First-principles data

Th diffusion along the coincidence interface of Ir(111) with N-terminated wurtzite AlN(000-1), 4:3 coincidence cell, rotation angle 30°, AlN strained by 1% and 1% / RPBE (remark: the same calculation in r2SCAN missed its lab check; an idealized interface) / ΔE_sub of Th relative to the most stable Th state there 0.48 eV / excess energy of the Th_Ir–V_Ir defect complex over the most favorable Th state there 0.00 eV / energy of the Th interstitial/interstitialcy relative to the lowest-energy Th configuration there 1.08 eV
Th diffusion along the coherent interface of Ir(111) with Ru(0001), 1:1 coincidence cell, rotation angle 0°, Ru strained by 0.5% and 0.5% / r2SCAN meta-GGA (remark: this method missed its lab check; an idealized interface) / ΔE_sub of Th relative to the most stable Th state there 0.00 eV / excess energy of the Th_Ir–V_Ir defect complex over the most favorable Th state there 0.41 eV